Computed values

LDA gives NbSnPtSe6 (space group No. 146) (at 1 GPa) an electronic density of states near the Fermi level (within about 0.2 eV) of 0.411 states/eV per atom.